DFT results

Ge3Si7C2 (Cm, No. 8), neutral Si monovacancy (site 4 of 7), 36 atoms/cell
functional: r2SCAN meta-GGA
remark: doubtful: the result may have an error that comes from the set-up or the analysis
mean outward shift of the defect site's first shell of neighbours: 0.304 Å

Ga4AlP2As3 (P1), neutral P vacancy (next to 4 Ga), 30-atom cell
functional: r2SCAN meta-GGA
mean outward shift of the defect site's first shell of neighbours: -0.185 Å
largest shift of a host atom: 0.755 Å

Ba2Al4Si3Ge (P-4m2, No. 115), neutral Si monovacancy (5-fold site), 30 atoms/cell
functional: r2SCAN meta-GGA
mean outward shift of the defect site's first shell of neighbours: -0.220 Å
largest shift of a host atom: 0.252 Å

NiCu2Zn3 (P-3m1, No. 164), neutral Ni antisite on the Zn site (next to 5 Cu and 3 Ni), 36 atoms/cell
functional: r2SCAN meta-GGA
mean outward shift of the defect site's first shell of neighbours: -0.020 Å
largest shift of a host atom: 0.036 Å

Zr3Ti2Pt3 (P6_3/mcm, No. 193), neutral Zr antisite on the Pt site, 32 atoms/cell
functional: r2SCAN meta-GGA
mean outward shift of the defect site's first shell of neighbours: 0.053 Å
largest shift of a host atom: 0.120 Å

CuCoCr4S8 (F-43m, No. 216), neutral Cr monovacancy, 28 atoms/cell
functional: r2SCAN meta-GGA
mean outward shift of the defect site's first shell of neighbours: 0.083 Å
largest shift of a host atom: 0.108 Å

LuSi2NbO8 (I-4), neutral Lu vacancy, 60-atom cell
functional: HSE06 hybrid DFT
mean outward shift of the defect site's first shell of neighbours: 0.121 Å
largest shift of a host atom: 0.202 Å

Nb2Cr (I4/mmm, No. 139), neutral Cr monovacancy, 27 atoms/cell
functional: r2SCAN meta-GGA
mean outward shift of the defect site's first shell of neighbours: -0.059 Å
largest shift of a host atom: 0.060 Å

CaRu2O6 (P-31m, No. 162), neutral Ca antisite on the Ru site, 27 atoms/cell
functional: r2SCAN meta-GGA
mean outward shift of the defect site's first shell of neighbours: 0.308 Å
largest shift of a host atom: 0.321 Å

Ti3WGeSi7 (P2, No. 3), neutral Ti monovacancy (next to 10 Si, 2 Ti and 2 W), 36 atoms/cell
functional: r2SCAN meta-GGA
mean outward shift of the defect site's first shell of neighbours: -0.033 Å
largest shift of a host atom: 0.171 Å

Ta4NbMoC3 (P3m1, No. 156), neutral Mo monovacancy, 36 atoms/cell
functional: r2SCAN meta-GGA
mean outward shift of the defect site's first shell of neighbours: 0.023 Å
largest shift of a host atom: 0.092 Å

GaAl5P3As3 (Pm, No. 6), neutral P antisite on the As site (site 2 of 3), 24 atoms/cell
functional: r2SCAN meta-GGA
mean outward shift of the defect site's first shell of neighbours: -0.051 Å
largest shift of a host atom: 0.062 Å

Cd2SSe (Pmm2, No. 25), neutral S monovacancy (site 2 of 2), 24 atoms/cell
functional: DFT (PBEsol)
mean outward shift of the defect site's first shell of neighbours: -0.223 Å
largest shift of a host atom: 0.615 Å

In2Ga3P3S3 (Pm, No. 6), neutral P monovacancy (next to 4 Ga), 33 atoms/cell
functional: r2SCAN meta-GGA
mean outward shift of the defect site's first shell of neighbours: -0.211 Å
largest shift of a host atom: 0.551 Å

Nb5S2 (P-1, No. 2), neutral Nb monovacancy (4-fold site), 28 atoms/cell
functional: r2SCAN meta-GGA
mean outward shift of the defect site's first shell of neighbours: -0.126 Å
largest shift of a host atom: 0.241 Å

ScAlN2 (Pm, No. 6), neutral N monovacancy (site 1 of 8), 32 atoms/cell
functional: r2SCAN meta-GGA
mean outward shift of the defect site's first shell of neighbours: -0.001 Å
largest shift of a host atom: 0.139 Å